Relaxed structures from a DFT study of B on C's site at the C core of the Lomer edge dislocation in SiC (F-43m)

They can include metastable forms and reference structures, such as a clean host or a free molecule. Learned potentials proposed many of the starting structures, and made any amorphous part.

The defect in the dipole's cell (BC279Si280, charge -1), relaxed in r2SCAN:
560
Lattice="15.3561 -15.482 -1.5404 15.3562 15.482 1.5401 0 0 12.3218" pbc="T T T"
Si 15.314 -13.819 -0.001
C 16.973 -12.723 0.001
C 13.922 -12.649 0.001
Si 15.748 -9.396 0
Si 18.829 -9.441 0
Si 12.738 -9.321 0.001
Si 9.729 -9.214 0
C 20.433 -8.352 0
C 14.278 -8.263 0.001
C 17.315 -8.303 0.001
C 8.188 -8.196 0
C 11.27 -8.208 0.001
Si 6.649 -5.164 0
Si 9.725 -5.164 0
Si 12.734 -5.073 0
Si 15.732 -4.989 0
Si 18.822 -4.946 0
Si 21.97 -4.874 0
Si 25.124 -4.878 0
C 8.187 -4.177 0
C 5.179 -4.059 0
C 11.196 -4.059 0
C 14.163 -3.906 0
C 17.213 -3.86 0
C 20.339 -3.79 0
C 26.754 -3.8 0
C 23.547 -3.694 0
Si 7.037 -1.04 0
Si 9.335 -1.04 0
Si 4.178 -0.678 0.001
Si 12.193 -0.677 0
Si 1.129 -0.582 0.001
Si 15.239 -0.582 0
Si 18.329 -0.513 0
Si 28.736 -0.514 0
Si 25.535 -0.393 0
Si 21.498 -0.349 0
C 15.069 -14.906 1.54
Si 14.073 -11.563 1.54
Si 17.124 -11.631 1.54
C 18.762 -10.559 1.541
C 15.667 -10.487 1.541
C 12.682 -10.368 1.545
Si 8.188 -7.186 1.54
Si 11.272 -7.189 1.54
Si 14.288 -7.196 1.541
Si 17.326 -7.191 1.541
Si 20.437 -7.201 1.541
Si 23.545 -7.205 1.541
C 6.641 -6.177 1.541
C 9.734 -6.176 1.541
C 12.778 -6.118 1.541
C 15.788 -6.081 1.541
C 18.868 -6.074 1.541
C 21.989 -6.035 1.541
Si 8.187 -3.175 1.541
Si 5.25 -3.018 1.541
Si 11.123 -3.018 1.54
Si 14.039 -2.822 1.541
Si 17.094 -2.758 1.541
Si 20.258 -2.662 1.541
Si 26.835 -2.679 1.548
Si 23.557 -2.532 1.54
C 6.771 -2.049 1.541
C 9.603 -2.049 1.541
C 3.931 -1.759 1.541
C 12.443 -1.758 1.54
C 15.46 -1.67 1.541
C 18.552 -1.611 1.54
C 28.532 -1.616 1.541
C 21.763 -1.477 1.538
Si 6.235 1.436 1.541
Si 10.138 1.436 1.541
Si 3.049 1.598 1.541
Si 13.324 1.598 1.541
Si 16.413 1.664 1.541
Si 19.434 1.762 1.539
Si 27.645 1.76 1.536
Si 22.257 2.086 1.528
Si 24.843 2.079 1.545
C 8.187 2.409 1.541
C 4.782 2.656 1.541
C 11.592 2.655 1.541
C 14.757 2.758 1.541
C 17.807 2.833 1.541
C 20.694 3.053 1.548
Si 6.623 5.947 1.541
Si 9.753 5.947 1.541
Si 12.903 6.039 1.541
Si 15.984 6.084 1.541
Si 18.994 6.16 1.54
Si 22.003 6.268 1.54
C 8.188 7.111 1.541
C 11.299 7.128 1.541
C 14.418 7.176 1.541
C 17.454 7.217 1.541
C 20.461 7.274 1.54
Si 18.997 10.409 1.54
Si 12.912 10.531 1.541
Si 16 10.492 1.54
C 14.519 11.619 1.541
C 17.568 11.575 1.54
C 25.336 -1.521 1.559
C 26.4 3.063 1.554
C 23.541 3.332 1.554
Si 15.311 -13.82 3.08
C 13.916 -12.651 3.081
C 16.97 -12.724 3.081
Si 15.748 -9.396 3.081
Si 18.829 -9.441 3.081
Si 12.74 -9.317 3.082
Si 9.729 -9.207 3.081
C 20.433 -8.352 3.081
C 14.279 -8.261 3.082
C 17.315 -8.303 3.081
C 8.187 -8.193 3.082
C 11.272 -8.205 3.082
Si 6.649 -5.163 3.08
Si 9.726 -5.163 3.08
Si 12.734 -5.073 3.081
Si 15.732 -4.988 3.081
Si 18.822 -4.946 3.081
Si 21.969 -4.876 3.081
Si 25.124 -4.88 3.082
C 8.187 -4.177 3.081
C 5.178 -4.059 3.081
C 11.196 -4.059 3.081
C 14.163 -3.906 3.081
C 17.214 -3.86 3.081
C 20.339 -3.79 3.081
C 26.757 -3.805 3.087
C 23.544 -3.696 3.082
Si 7.037 -1.04 3.081
Si 9.336 -1.04 3.081
Si 4.176 -0.678 3.081
Si 12.197 -0.678 3.081
Si 1.124 -0.583 3.08
Si 15.249 -0.582 3.081
Si 18.356 -0.514 3.079
Si 28.728 -0.516 3.078
Si 21.557 -0.36 3.077
Si 25.53 -0.367 3.075
C 5.898 0.377 3.081
C 10.476 0.377 3.081
C 2.8 0.515 3.081
C 13.573 0.515 3.081
C 16.661 0.577 3.08
C 19.758 0.674 3.08
C 27.327 0.673 3.079
C 22.73 1.071 3.081
C 24.367 1.071 3.113
Si 8.187 3.578 3.081
Si 4.908 3.762 3.081
Si 11.467 3.762 3.081
Si 14.607 3.851 3.081
Si 17.657 3.919 3.081
Si 20.608 4.1 3.081
Si 26.482 4.102 3.082
Si 23.542 4.289 3.082
C 6.597 4.784 3.081
C 9.778 4.783 3.081
C 12.969 4.921 3.081
C 16.065 4.993 3.082
C 19.051 5.11 3.083
C 22.01 5.275 3.086
C 25.075 5.273 3.084
Si 11.297 8.278 3.081
Si 14.407 8.287 3.081
Si 17.444 8.285 3.081
Si 20.459 8.293 3.08
C 9.744 9.444 3.081
C 12.867 9.403 3.082
C 15.944 9.398 3.081
C 18.954 9.363 3.081
Si 14.635 12.723 3.081
Si 17.691 12.66 3.081
C 16.269 13.811 3.081
C 15.067 -14.906 4.621
Si 14.072 -11.565 4.621
Si 17.122 -11.631 4.621
C 18.761 -10.56 4.621
C 15.665 -10.488 4.621
C 12.679 -10.371 4.621
Si 8.187 -7.183 4.621
Si 11.273 -7.186 4.621
Si 14.289 -7.194 4.621
Si 17.326 -7.191 4.621
Si 20.436 -7.202 4.621
Si 23.544 -7.207 4.621
C 6.64 -6.175 4.621
C 9.734 -6.175 4.621
C 12.778 -6.117 4.621
C 15.789 -6.08 4.621
C 18.868 -6.074 4.621
C 21.989 -6.036 4.621
Si 8.187 -3.175 4.621
Si 5.25 -3.018 4.621
Si 11.124 -3.017 4.621
Si 14.041 -2.822 4.621
Si 17.098 -2.757 4.621
Si 20.26 -2.663 4.62
Si 26.83 -2.67 4.621
Si 23.548 -2.536 4.62
C 6.771 -2.049 4.621
C 9.603 -2.049 4.621
C 3.93 -1.759 4.621
C 12.444 -1.759 4.621
C 15.463 -1.67 4.621
C 18.559 -1.611 4.621
C 28.528 -1.613 4.621
C 21.773 -1.48 4.62
C 25.317 -1.485 4.623
Si 6.234 1.435 4.621
Si 10.14 1.435 4.621
Si 3.046 1.598 4.621
Si 13.327 1.598 4.621
Si 16.419 1.662 4.621
Si 19.442 1.758 4.62
Si 27.644 1.757 4.618
Si 22.259 2.086 4.617
Si 24.832 2.084 4.627
C 8.187 2.409 4.621
C 4.781 2.656 4.621
C 11.594 2.655 4.621
C 14.761 2.757 4.621
C 17.815 2.83 4.621
C 20.702 3.049 4.622
C 26.387 3.051 4.624
C 23.544 3.327 4.624
Si 6.623 5.947 4.621
Si 9.753 5.946 4.621
Si 12.903 6.039 4.621
Si 15.984 6.084 4.621
Si 18.994 6.163 4.622
Si 22.001 6.276 4.622
C 8.188 7.111 4.621
C 11.299 7.128 4.621
C 14.418 7.175 4.622
C 17.454 7.218 4.622
C 20.459 7.278 4.622
Si 18.996 10.409 4.621
Si 12.913 10.528 4.625
Si 16 10.492 4.621
C 14.518 11.619 4.622
C 17.568 11.575 4.621
Si 15.311 -13.82 6.162
C 13.916 -12.651 6.162
C 16.97 -12.724 6.161
Si 15.748 -9.396 6.161
Si 18.829 -9.441 6.161
Si 12.739 -9.318 6.16
Si 9.729 -9.207 6.161
C 20.433 -8.352 6.161
C 14.279 -8.261 6.16
C 17.315 -8.303 6.161
C 8.187 -8.193 6.161
C 11.272 -8.205 6.161
Si 6.649 -5.163 6.162
Si 9.726 -5.163 6.162
Si 12.735 -5.072 6.162
Si 15.733 -4.988 6.162
Si 18.823 -4.946 6.161
Si 21.968 -4.878 6.161
Si 25.122 -4.88 6.161
C 8.187 -4.176 6.162
C 5.178 -4.059 6.162
C 11.197 -4.059 6.162
C 14.164 -3.906 6.162
C 17.215 -3.859 6.161
C 20.34 -3.79 6.161
C 26.75 -3.796 6.161
C 23.545 -3.695 6.161
Si 7.037 -1.04 6.162
Si 9.337 -1.04 6.161
Si 4.176 -0.678 6.162
Si 12.198 -0.678 6.161
Si 1.123 -0.583 6.162
Si 15.251 -0.583 6.161
Si 18.358 -0.515 6.161
Si 28.729 -0.516 6.161
Si 21.556 -0.363 6.161
Si 25.533 -0.365 6.161
C 5.897 0.377 6.161
C 10.477 0.377 6.161
C 2.799 0.515 6.162
C 13.575 0.515 6.161
C 16.664 0.576 6.161
C 19.761 0.673 6.161
C 27.326 0.673 6.161
C 22.727 1.07 6.161
C 24.365 1.071 6.161
Si 8.187 3.578 6.161
Si 4.907 3.762 6.161
Si 11.467 3.761 6.161
Si 14.609 3.85 6.161
Si 17.66 3.917 6.161
Si 20.611 4.099 6.161
Si 26.478 4.1 6.161
Si 23.544 4.289 6.161
C 6.597 4.783 6.161
C 9.778 4.783 6.161
C 12.971 4.92 6.161
C 16.067 4.991 6.161
C 19.054 5.108 6.161
C 22.012 5.273 6.161
C 25.075 5.273 6.161
Si 11.297 8.277 6.162
Si 14.407 8.286 6.162
Si 17.444 8.286 6.162
Si 20.458 8.296 6.161
C 9.744 9.443 6.162
C 12.867 9.401 6.163
C 15.944 9.399 6.162
C 18.952 9.365 6.162
Si 14.633 12.723 6.161
Si 17.689 12.66 6.161
C 16.267 13.811 6.161
C 15.068 -14.906 7.702
Si 14.073 -11.563 7.702
Si 17.124 -11.631 7.702
C 18.762 -10.559 7.701
C 15.667 -10.487 7.701
C 12.682 -10.368 7.697
Si 8.188 -7.186 7.702
Si 11.272 -7.189 7.702
Si 14.288 -7.196 7.702
Si 17.326 -7.191 7.701
Si 20.436 -7.202 7.701
Si 23.544 -7.207 7.701
C 6.641 -6.177 7.702
C 9.734 -6.176 7.702
C 12.778 -6.118 7.702
C 15.788 -6.081 7.701
C 18.868 -6.074 7.701
C 21.989 -6.036 7.701
Si 8.187 -3.175 7.702
Si 5.25 -3.017 7.702
Si 11.124 -3.017 7.702
Si 14.041 -2.822 7.702
Si 17.098 -2.757 7.702
Si 20.26 -2.663 7.702
Si 26.83 -2.67 7.702
Si 23.548 -2.536 7.702
C 6.771 -2.049 7.702
C 9.603 -2.049 7.702
C 3.93 -1.759 7.702
C 12.444 -1.758 7.702
C 15.464 -1.67 7.702
C 18.559 -1.611 7.702
C 28.528 -1.613 7.702
C 21.773 -1.48 7.702
C 25.317 -1.485 7.7
Si 6.234 1.435 7.702
Si 10.14 1.435 7.702
Si 3.046 1.598 7.702
Si 13.327 1.598 7.702
Si 16.419 1.662 7.702
Si 19.442 1.758 7.703
Si 27.644 1.757 7.704
Si 22.259 2.086 7.706
Si 24.832 2.084 7.695
C 8.187 2.409 7.702
C 4.781 2.656 7.702
C 11.594 2.655 7.702
C 14.761 2.757 7.702
C 17.815 2.83 7.702
C 20.702 3.049 7.701
C 26.387 3.051 7.699
C 23.544 3.327 7.698
Si 6.622 5.946 7.702
Si 9.753 5.946 7.701
Si 12.903 6.038 7.701
Si 15.985 6.083 7.701
Si 18.994 6.163 7.701
Si 22.001 6.276 7.701
C 8.188 7.11 7.701
C 11.299 7.127 7.701
C 14.419 7.174 7.701
C 17.454 7.218 7.701
C 20.459 7.278 7.7
Si 18.996 10.41 7.702
Si 12.911 10.531 7.702
Si 15.999 10.492 7.702
C 14.517 11.62 7.702
C 17.567 11.575 7.702
Si 15.314 -13.819 9.243
C 16.973 -12.723 9.242
C 13.922 -12.649 9.241
Si 15.748 -9.396 9.242
Si 18.829 -9.441 9.242
Si 12.738 -9.321 9.242
Si 9.729 -9.214 9.243
C 20.433 -8.352 9.242
C 14.278 -8.263 9.242
C 17.315 -8.303 9.242
C 8.188 -8.197 9.242
C 11.27 -8.208 9.242
Si 6.649 -5.164 9.242
Si 9.725 -5.164 9.242
Si 12.734 -5.073 9.242
Si 15.732 -4.989 9.242
Si 18.822 -4.946 9.241
Si 21.969 -4.877 9.241
Si 25.124 -4.88 9.24
C 8.187 -4.177 9.242
C 5.178 -4.059 9.242
C 11.196 -4.059 9.242
C 14.163 -3.907 9.242
C 17.214 -3.86 9.241
C 20.339 -3.79 9.241
C 26.757 -3.806 9.235
C 23.544 -3.696 9.241
Si 7.037 -1.04 9.242
Si 9.336 -1.04 9.242
Si 4.176 -0.678 9.242
Si 12.197 -0.678 9.242
Si 1.123 -0.583 9.243
Si 15.249 -0.582 9.242
Si 18.356 -0.514 9.243
Si 28.728 -0.516 9.244
Si 21.557 -0.359 9.246
Si 25.53 -0.366 9.248
C 5.898 0.377 9.242
C 10.476 0.377 9.242
C 2.8 0.515 9.242
C 13.574 0.515 9.242
C 16.661 0.577 9.242
C 19.759 0.674 9.243
C 27.327 0.673 9.243
C 22.73 1.071 9.241
C 24.367 1.071 9.21
Si 8.187 3.578 9.242
Si 4.908 3.762 9.242
Si 11.466 3.761 9.242
Si 14.607 3.85 9.242
Si 17.657 3.918 9.242
Si 20.608 4.1 9.242
Si 26.482 4.102 9.24
Si 23.542 4.288 9.241
C 6.597 4.784 9.242
C 9.778 4.783 9.242
C 12.969 4.921 9.242
C 16.065 4.992 9.241
C 19.051 5.11 9.239
C 22.01 5.275 9.237
C 25.075 5.273 9.238
Si 11.297 8.277 9.241
Si 14.408 8.286 9.241
Si 17.445 8.285 9.242
Si 20.459 8.293 9.242
C 9.744 9.443 9.241
C 12.868 9.401 9.239
C 15.944 9.398 9.241
C 18.954 9.363 9.242
Si 14.633 12.723 9.242
Si 17.689 12.66 9.242
C 16.267 13.811 9.242
C 15.077 -14.906 10.782
Si 14.074 -11.564 10.782
Si 17.124 -11.631 10.782
C 18.762 -10.559 10.782
C 15.668 -10.487 10.782
C 12.68 -10.372 10.782
Si 8.188 -7.188 10.782
Si 11.272 -7.19 10.782
Si 14.287 -7.197 10.782
Si 17.326 -7.191 10.782
Si 20.437 -7.201 10.782
Si 23.545 -7.205 10.782
C 6.641 -6.177 10.782
C 9.734 -6.177 10.782
C 12.777 -6.119 10.782
C 15.788 -6.082 10.782
C 18.868 -6.074 10.782
C 21.989 -6.035 10.782
Si 8.187 -3.175 10.782
Si 5.25 -3.018 10.782
Si 11.123 -3.018 10.782
Si 14.039 -2.822 10.782
Si 17.094 -2.758 10.781
Si 20.258 -2.662 10.782
Si 26.835 -2.679 10.774
Si 23.557 -2.532 10.782
C 6.771 -2.049 10.782
C 9.603 -2.049 10.782
C 3.931 -1.759 10.782
C 12.443 -1.759 10.782
C 15.46 -1.67 10.782
C 18.552 -1.611 10.782
C 28.532 -1.616 10.781
C 21.763 -1.477 10.784
C 25.335 -1.52 10.764
Si 6.235 1.436 10.782
Si 10.138 1.436 10.782
Si 3.048 1.598 10.782
Si 13.324 1.598 10.782
Si 16.413 1.664 10.782
Si 19.434 1.762 10.783
Si 27.645 1.76 10.787
Si 22.257 2.086 10.794
Si 24.843 2.079 10.777
C 8.187 2.409 10.782
C 4.782 2.656 10.782
C 11.592 2.655 10.782
C 14.757 2.758 10.782
C 17.808 2.833 10.781
C 20.694 3.053 10.775
C 26.399 3.063 10.769
C 23.54 3.332 10.769
Si 6.623 5.947 10.782
Si 9.753 5.946 10.782
Si 12.903 6.039 10.782
Si 15.984 6.084 10.782
Si 18.994 6.16 10.782
Si 22.003 6.268 10.783
C 8.188 7.111 10.782
C 11.299 7.128 10.782
C 14.418 7.175 10.782
C 17.454 7.217 10.782
C 20.461 7.274 10.782
Si 18.997 10.409 10.782
Si 12.913 10.527 10.779
Si 16 10.492 10.782
C 14.519 11.619 10.781
C 17.568 11.575 10.782
C 5.899 0.377 12.322
C 10.473 0.377 12.322
C 2.804 0.515 12.322
C 13.568 0.516 12.322
C 16.645 0.578 12.322
C 19.713 0.674 12.322
C 27.35 0.675 12.322
B 24.271 1.014 12.322
C 22.605 1.081 12.322
Si 8.187 3.578 12.322
Si 4.908 3.763 12.322
Si 11.466 3.762 12.322
Si 14.606 3.851 12.322
Si 17.656 3.918 12.322
Si 20.61 4.094 12.322
Si 26.479 4.092 12.322
Si 23.546 4.271 12.322
C 6.597 4.784 12.322
C 9.778 4.783 12.322
C 12.969 4.921 12.322
C 16.064 4.993 12.322
C 19.052 5.108 12.322
C 22.014 5.266 12.322
C 25.075 5.266 12.322
Si 11.297 8.278 12.322
Si 14.407 8.287 12.322
Si 17.445 8.284 12.322
Si 20.459 8.292 12.322
C 9.744 9.444 12.322
C 12.867 9.403 12.322
C 15.944 9.398 12.322
C 18.954 9.363 12.322
Si 14.635 12.723 12.322
Si 17.691 12.66 12.322
C 16.27 13.811 12.322
